Computed values

According to r2SCAN+rVV10, rhodium incorporated on the arsenic sublattice in monoclinic As₂Se₃ in C2/m (on the 4i site with 6 Se neighbours at a mean 2.68 Å) (remark: this charge state isn't settled) has a Bader charge of the Rh atom in charge state -2 of 0.34 e. At the hybrid DFT (HSE06) level, O-site N near the a-HfO₂/a-InGaZn₄O₇ interface (0.7 Å into the amorphous HfO2 from interface 2, at a site bonded to 3 Hf) (remark: one site in one model; not converged with the cell's size; this method missed its lab check) shows a Hubbard U of the defect level, U_eff, with q = 0 as the middle charge state of -0.38 eV.